{"formula": "Al-doped HfO2/SiO2 gate stack on Si(001)", "case": "Si atom (bonded to 1 O at 1.64 Å and 3 Si at 2.35 to 2.39 Å; 0.6 Å into the Si from the Si/SiO2 interface at the channel's upper face) in a stack", "xc": "HSE06 ΔSCF", "remark": "atoms' shifts narrowly missed their lab check; one small model of the interface; the frozen core made Si's shifts 12% too large in test molecules", "ΔBE(Si 2p) vs. the mean in the Si interior [eV]": 0.95}
{"formula": "gaseous SbCl3(OH2)", "case": "name: aquatrichloroantimony", "xc": "binary-encounter-Bethe (BEB) theory on Hartree-Fock orbitals with an ωB97M-V threshold", "remark": "not checked against measurements", "total electron ionization cross section at 12 eV [Å²]": 0.274, "total electron ionization cross section at 15 eV [Å²]": 1.89, "total electron ionization cross section at 20 eV [Å²]": 5.53, "total electron ionization cross section at 30 eV [Å²]": 10.5, "total electron ionization cross section at 50 eV [Å²]": 14.5, "total electron ionization cross section at 70 eV [Å²]": 15.2}
{"formula": "gas-phase reaction Zn(NiPr2)2 → Zn(NiPr2) + NiPr2", "xc": "ωB97M(2)//PBE0-D3(BJ)", "remark": "not checked against measurements", "bond dissociation enthalpy at 298 K [kJ/mol]": 318.7}
{"formula": "Si2N2O", "sg": "Cmc21", "case": "N on O's site next to interstitial H, charge +1, spin 1/2, about Cs symmetry, nucleus: Si with 4 N at 1.70 to 1.78 Å, 1.78 Å from the atom with the most spin, mean of 2 alike", "xc": "HSE", "Voronoi spin population of the atom [electrons]": -0.014, "s-orbital spin population in the atom's PAW sphere [electrons]": -0.003, "PAW-sphere p spin population of the atom [electrons]": -0.010, "Nd↑ − Nd↓ in the atom's PAW sphere [electrons]": -0.002}
{"formula": "amorphous Al2O3 with 7.2 OH per nm²", "case": "reaction O-H* + Ru(C6H6)(chd) → O-Ru(C6H6)(chd·H)* (Ru(C6H6)(chd) = (benzene)(1,3-cyclohexadiene)ruthenium), 1.11 nm² cell, gas at 10 Pa", "xc": "transition-state theory on r2SCAN+rVV10", "remark": "this method missed its lab check on sticking probabilities; a lower path may exist; one patch of a glass that a learned potential made; other bonds change too; the slab has a lower form", "log10(k_rev/s⁻¹) at 250 °C": 5.8}
{"formula": "zinc-blende BP", "sg": "F-43m", "case": "interstitial Co", "xc": "DD-RSH-CAM", "remark": "a lower state may be missing; a further charge may be stable; this method missed its lab check", "upper limit of the stable charge-state range [e]": 1, "lowest charge state that is stable [e]": 0.00}
{"formula": "the reaction AlH2I* → AlHI* + H* on Al-terminated Al3Ti(110)", "xc": "harmonic transition-state theory on r2SCAN+rVV10//rev-vdW-DF2", "remark": "the same calculation in rev-vdW-DF2 missed its lab check on barriers", "log10(kf/s⁻¹) at 200 °C": 9.3, "log10(kf/s⁻¹) at 300 °C": 10.0, "log10(kf/s⁻¹) at 400 °C": 10.6, "log10(k_rev/s⁻¹) at 300 °C, per site at unit coverages": 10.3, "log10 of the probability of reaction per surface impingement from the gas at 300 °C": 0.0}
{"formula": "I⁺ fragment ion production via e⁻ + SiBr2I2 → SiBr2I + I⁺ + 2e⁻ in the gas phase", "xc": "ωB97M-V//ωB97X-D3(BJ)", "remark": "not checked against measurements", "thermodynamic threshold energy at 0 K [eV]": 13.20}
{"formula": "InMe3 adsorbed on bare NiSi(010), in the setting Pnma, whose b is the shortest axis", "case": "adsorbed as the whole molecule, 0.89 per square nanometre", "xc": "r2SCAN+rVV10", "remark": "not checked against measurements; partly dissociated, with a bond stretched by over 18%; the thin slab distorts; the surface is metastable, as it has a lower form; at best metastable, as a reacted form is lower in r2SCAN+rVV10", "Ead (negative values indicate attraction to the surface) [eV]": -1.58}
{"formula": "hydroxylated m-ZrO2(-111) with 4.5 bridging OH/nm²", "case": "MoO2Br2 adsorbed, surface cell area 1.33 nm²", "xc": "r2SCAN+rVV10", "remark": "includes a rearrangement of the surface; the adsorbed molecule has a nearly broken bond", "adsorption-induced dipole moment per cell, positive if its positive end points away from the surface [e Å]": -0.52, "ZPE correction to the adsorption energy [eV]": 0.03, "ΔS_ads (harmonic, 250 °C, 1 bar) [J/(mol K)]": -195}
{"formula": "free pair of neutral ruthenium and thallium atoms", "case": "head-on impact, CM-frame energies, lowest electronic state obtained", "xc": "scalar-relativistic Hartree-Fock", "remark": "not checked against measurements; lacks spin-orbit coupling, which matters here", "closest-approach distance at 1 eV [Å]": 2.354, "closest-approach distance at 3 eV [Å]": 2.139, "closest-approach distance at 10 eV [Å]": 1.850, "closest-approach distance at 30 eV [Å]": 1.576, "closest-approach distance at 100 eV [Å]": 1.260}
{"formula": "amorphous HfO2 with 6.7 F/nm²", "case": "ligand transfer F* + In(CH3)3 → CH3* + InF(CH3)2, which hands CH3 to a top Hf atom (originally bonded to 5 F and 1 O), 1.19 nm² supercell", "xc": "r2SCAN+rVV10", "remark": "this method missed its lab check on barriers; a higher saddle may lie on the way; a lower path may exist; one patch of a glass that a learned potential made; the barrier may be largely the molecule's release from another site; the surface is metastable, as it has a lower form", "activation barrier relative to the adsorbed state [eV]": 0.85, "relative energy of the transition state, with the separated reactants as zero [eV]": -0.35, "reverse barrier from the adsorbed products [eV]": 0.17}
{"formula": "polar orthorhombic (Pca21) ZrO2 with La on 6.25% of the cation sites, Y on 6.25% of the cation sites and compensating vacancies on 3.12% of the O sites", "case": "stress-free, one quasi-random Zr28La2Y2O62 cell, single domain, axis 1 the long one and 3 along the polarization as counted from fluorite", "xc": "HSE", "remark": "not checked against measurements; the polar phase is strongly distorted; functionals disagree widely", "piezoelectric tensor component d33 [pm/V]": 0.6, "d33,f of a substrate-clamped film along the c axis [pm/V]": 0.13}
{"formula": "O at an interstitial site in amorphous Ga-Zn oxide (Ga:Zn = 1:5 at. ratio)", "case": "at a site where it rests at charge 0 as a peroxide ion, with O bonded to Ga at 1.93 Å, Zn at 2.03 Å, Zn at 2.18 Å, and O bonded to Zn at 2.07 Å, Ga at 2.25 Å", "xc": "r²SCAN", "remark": "a learned potential made the glass; not checked against measurements, and a related check on crystals missed; a single hole may be bound too weakly; one site in one model", "trap depth Ec − Et (0/-) [eV]": 1.25, "trap depth Ec − Et (-/2-) [eV]": 0.81, "trap level Et − Ev (0/-) [eV]": 0.05, "trap level Et − Ev (-/2-) [eV]": 0.49}
{"formula": "non-crystalline In–Ga–Zn oxide with [In]:[Ga]:[Zn] = 1:3:2", "case": "O atom (neighbours Ga at 1.83 Å (which has 3 O), Zn at 1.89 Å (4 O), Zn at 2.08 Å (4 O); 2.8 Å from the defect) at an O vacancy holding two H (charge 0; as two H on metals; the missing O was bonded to 2 Ga and 1 Zn; nearest metals Ga at 1.7 Å, Zn at 2.0 Å, Ga at 2.0 Å, Ga at 3.1 Å and In at 3.4 Å)", "xc": "HSE06 on r2SCAN geometries", "remark": "such values missed their lab check; a learned potential made the glass", "¹⁷O quadrupolar coupling constant C_Q [MHz]": 3.70, "ηQ": 0.41}
{"formula": "amorphous SiO2 slab bearing 4.1 OH per square nanometer of surface", "case": "band of the O-H stretch of OH bonded to Si (2 modes per cell) at the reacting site before the step O-H* + SiMe3Cl → O-SiMe3* + HCl, 1.5 nm² surface cell", "xc": "GGA-PBEsol", "remark": "such values missed their lab check in r2SCAN+rVV10; one small patch, and a learned potential made the glass", "intensity-weighted mean harmonic frequency [1/cm]": 3741}
{"formula": "Si0.5Ge0.5(100)-(2×1) with its dimer atoms each bearing one H", "case": "etch step (*Ge)2Ge(OH)2 + H2O(g) + H2O(g) → (*Ge)Ge(OH)3 + *GeH + H2O(g) (H2O breaking the Ge-Ge back bond, with a second H2O as the proton's relay; once the site has reacted with 1 H2O), 1.22 nm² supercell", "xc": "transition-state theory on rev-vdW-DF2//r2SCAN+rVV10", "remark": "r2SCAN+rVV10 missed its lab check on barriers; a lower path may exist; one random arrangement of the alloy", "log10 of the first-order rate constant in s⁻¹ for reaction of the adsorbed reactant at 25 °C": -21.3, "log10 of the first-order rate constant in s⁻¹ for reaction of the adsorbed reactant at 250 °C": -7.0, "log10 of the first-order rate constant in s⁻¹ for reaction of the adsorbed reactant at 600 °C": 0.6}
{"formula": "pristine Si(001)(2×1)", "case": "band of the Si-H stretch of SiH bonded to three Si (one mode per cell) at the reacting site after the step SiH2Cl2(g) → SiHCl2* + H* (at the two atoms of one dimer (bare Si and bare Si)), 2.4 nm² surface cell", "xc": "r2SCAN+rVV10", "remark": "the product may have lower forms", "mean length of the bonds involved in the stretch [Å]": 1.492, "Cartesian spring constant between the bonded atoms along the internuclear axis [eV/Å²]": 16.2}
{"formula": "reaction TiCpCl3* → TiCpCl2* + Cl* on Si-terminated C49-TiSi2(021) (axes a < c < b)", "xc": "RPBE//rev-vdW-DF2", "remark": "this method puts whole depositions too far uphill; the surface itself rearranges", "ΔE of reaction with adsorbates at infinite separation [eV]": -1.34}
{"formula": "one Ge atom filling a single Si vacancy 1.9 Å beneath the Co/Si-terminated (110) facet of CoSi2", "xc": "r2SCAN+rVV10 on rescaled rev-vdW-DF2 geometries", "remark": "the same calculation in rev-vdW-DF2 missed its lab check on pure metals", "E_sub (Ge replacing Si, solid Ge and Si as references) [eV]": 0.74, "energy change on moving the impurity to this site from an equivalent site 3.8 Å below the surface [eV]": 0.02}
{"formula": "free pair of neutral barium and thallium atoms", "case": "head-on impact, CM-frame energies, lowest electronic state obtained", "xc": "scalar-relativistic PBE0", "remark": "not checked against measurements; lacks spin-orbit coupling, which matters here", "closest-approach distance at 1 eV [Å]": 2.491, "closest-approach distance at 3 eV [Å]": 2.291, "closest-approach distance at 10 eV [Å]": 1.973, "closest-approach distance at 30 eV [Å]": 1.656, "closest-approach distance at 100 eV [Å]": 1.322}
{"formula": "gaseous RhBr4", "case": "name: rhodium tetrabromide", "xc": "binary-encounter-Bethe (BEB) theory on Hartree-Fock orbitals with an ωB97M-V threshold", "remark": "not checked against measurements; its ionization threshold is unsure; Hartree-Fock's electronic state may differ from DFT's", "peak total electron-impact ionisation cross-section [Å²]": 18.7, "incident electron energy at maximum ionization cross section [eV]": 68}
{"formula": "(111)-oriented titanium monosilicide surface", "sg": "No. 62", "case": "outer planes as cut: Ti/Si/Ti/Ti at depths of 0.0/0.1/0.4/0.7 Å, axes: 6.5 × 3.6 × 5.0 Å", "xc": "rev-vdW-DF2", "remark": "not checked against measurements", "electron work function [eV]": 4.13}
{"formula": "gaseous Ga2(mmp)2(Me)4 in the saturated vapor over solid Ga2(mmp)2(Me)4", "case": "molecular crystal, space group P21/c, Z = 2 in the primitive cell, hypothetical structure based on the In analogue", "xc": "rev-vdW-DF2", "remark": "this method missed its lab check on differences between like compounds; melting and decomposition are ignored; this method overstates metal-organics' vapor pressures, on average over tenfold; this functional's sublimation energies depend on the pseudopotentials", "mole fraction in the saturated vapor at a total pressure of 1 Torr": 0.99}
{"formula": "bare Cu(111)", "case": "reaction [C4H9S]* + Hf(NO3)4 → NO3* + [C4H9S]Hf(NO3)3 at a full inhibitor layer of butanethiol (bound by BuSH → C4H9S* + ½ H2; 6.1 per nm²), less one molecule per cell,, 1.48 nm² cell", "xc": "rev-vdW-DF2//r2SCAN+rVV10", "remark": "not checked against measurements", "E(separated products) − E(separated reactants) [eV]": 1.40}
{"formula": "gas-phase reaction CH3Br → CH3 + Br", "xc": "a collision-limit estimate on ωB97M(2)//PBE0-D3(BJ) with Lindemann falloff", "remark": "not checked against measurements", "lg(k_upper / s⁻¹) at 300 °C, 100 Pa of N2": -14.2}
{"formula": "amorphous InGaZnO4 (a-InGaZnO4)", "case": "O atom (bonded to 1 In, 1 Ga and 1 Zn at 1.88 to 2.13 Å), melt-quench model no. 8, without defects", "xc": "HSE06 on r2SCAN geometries", "remark": "such values missed their lab check; a learned potential made the glass", "¹⁷O quadrupolar coupling constant C_Q [MHz]": 3.55}
{"formula": "tantalum nitride", "sg": "No. 187", "case": "WC prototype, fully relaxed shear in the (11-22)[-1-123] slip system", "xc": "r²SCAN", "volume strain εV under 21% applied shear strain [%]": 1.4, "volume strain εV under 24.5% applied shear strain [%]": 2.4, "volume strain εV under 28% applied shear strain [%]": 3.8, "volume strain εV under 29.8% applied shear strain [%]": 4.7, "volume strain εV under 31.5% applied shear strain [%]": 5.8}
{"formula": "Zn solute atom at a CSL interface of Cu(111) and Ru(0001)", "case": "areal solute density 1/0.72 nm⁻², commensurate 13:12 surface cells, θ = 16.1°, ε(Ru) = -2.7%, -2.7%", "xc": "RPBE", "remark": "the same calculation in r2SCAN missed its lab check; an idealized interface, with no sites tried inside the Ru; the conductor would break within itself first", "Rice-Wang change in work of separation per solute atom, solute on the Cu fracture surface (negative if embrittling) [eV]": -0.05}
{"formula": "Hf0.5Zr0.5O2 in space group Pca2₁ (No. 29)", "case": "ε = +2% (biaxial), (001) film, Hf16Zr16O64 SQS supercell, uniform P reversal along the tetragonal-mediated path", "xc": "HSE06 on r2SCAN+rVV10 geometries", "remark": "the tetragonal structure is no minimum here, so the path may pass by others", "calculated Eg (at the transition state) [eV]": 5.95}
{"formula": "non-crystalline In–Ga–Zn oxide with [In]:[Ga]:[Zn] = 4:2:3", "case": "O atom (bonded to 3 In; 2.06 Å from the defect) at interstitial H (charge +1; as a hydroxyl; nearest metals Zn at 2.4 Å, In at 2.5 Å, Zn at 2.5 Å, In at 2.6 Å and In at 2.6 Å)", "xc": "r²SCAN", "remark": "such values missed their lab check; a learned potential made the glass", "¹⁷O quadrupolar coupling constant C_Q [MHz]": 5.39, "ηQ": 0.51}
{"formula": "the aqueous reaction Si(CH3)(OSiH3)3 + H2O2 → Si(OCH3)(OSiH3)3 + H2O", "case": "undissociated molecules at 1 mol/L in pure water, no explicit solvent", "xc": "DLPNO-CCSD(T)/CBS//B3LYP-D4 plus ωB97M-V/SMD solvation", "remark": "checked against only a few measurements", "free energy of reaction ΔGr (T = 25 °C) [kJ/mol]": -332.7}